{"compound": "product complex for the gas-phase ligand-exchange reaction SiBr4 + AlH(CH3)2 → SiHBr3 + Al(CH3)2Br", "system": "singlet spin state", "method": "ωB97X-D3(BJ)", "ΔS(298 K, 1 bar) relative to separated reactants [J/(mol K)]": -149.8, "Br–Al distance for the extra bond between the two reactants [Å]": 2.72, "Mayer bond order of the extra bromine–aluminum bond connecting the two reactant fragments": 0.29, "Σq_Hirshfeld (atoms of reactant 1) [e]": 0.00}
{"compound": "product complex of the gas-phase reaction Al(CH3CH(CH3)O)(CH3)2 + SiH3OH → Al(OSiH3)(CH3)2 + CH3CH(CH3)OH", "system": "singlet; second reactant: a molecular model of a lone silanol, in its smallest model; surface modeled: silica", "method": "ωB97X-D3(BJ)", "ΔS(298 K, 1 bar) relative to separated reactants [J/(mol K)]": -169.2, "Σq_Hirshfeld (atoms of reactant 1) [e]": 0.15}
{"compound": "precursor complex for the gas-phase reaction between HfCl4 and SiH3OSiOSiH3 giving Hf(SiCl(OSiH3)2)Cl3", "system": "singlet; second reactant: a molecular model of a twofold Si, which is a silylene; surface modeled: silica", "method": "ωB97X-D3(BJ)", "ΔS(298 K, 1 bar) relative to separated reactants [J/(mol K)]": -194.8, "Hf–O distance for the extra bond between the two reactants [Å]": 2.19, "Mayer bond order of the extra hafnium–oxygen bond connecting the two reactant fragments": 0.45, "Hf–H distance for the extra bond between the two reactants [Å]": 2.27, "Mayer bond order of the extra hafnium–hydrogen bond connecting the two reactant fragments": 0.18, "Σq_Hirshfeld (atoms of reactant 1) [e]": -0.10}
{"compound": "MoOF4···SiH3OSiOSiH3 precursor complex en route to MoO(SiF(OSiH3)2)F3 in the gas phase", "system": "singlet; second reactant: a molecular model of a twofold Si, which is a silylene; surface modeled: silica", "method": "ωB97X-D3(BJ)", "ΔS(298 K, 1 bar) relative to separated reactants [J/(mol K)]": -174.6, "Mo–O distance for the extra bond between the two reactants [Å]": 2.32, "Mayer bond order of the extra molybdenum–oxygen bond connecting the two reactant fragments": 0.25, "Σq_Hirshfeld (atoms of reactant 1) [e]": 0.00}